## Ag2 Al1 B1 O4 (I-4, #82)
DFT-PBEsol results
volume: 10.8 Å³/atom

## Ag2LiSbTe4 (I-42m)
DFT-r2SCAN results
remark: doubtful: the gap is so narrow that the bands may be inverted
hole mass (harmonic mean over directions): 0.158 m_e